Computed values

SiO2 on (110) silicon, Si dangling bond (backed by three Si, a centre of the Pb family) near the interface, 0.9 Å into the Si from interface 1, total charge 0, reaction: Si• + H2 → Si-H + H by r2SCAN + transition-state theory with a kT/h prefactor (remark: one path at one site in one model; the released atom ends up bonded, not free; the same calculation in HSE06 missed its lab check) → log10 of the zero-point-corrected forward rate per second (at 125 °C) 2.0, log10 of the zero-point-corrected forward rate per second (at 400 °C) 6.7, log10 of the zero-point-corrected reverse rate per second (at 125 °C) 3.8, log10 of the zero-point-corrected reverse rate per second (at 400 °C) 7.8
a regular Si-O bond near the interface of amorphous HfO2 on amorphous SiO2, 1.3 Å into the amorphous SiO2 from interface 1, total charge 0, reaction: Si-O + H2 → Si-H + H-O by RPBE + transition-state theory with a kT/h prefactor (remark: one path at one site in one model; not checked against measurements) → log10 of the zero-point-corrected forward rate per second (at 125 °C) -37.2, log10 of the zero-point-corrected forward rate per second (at 400 °C) -16.5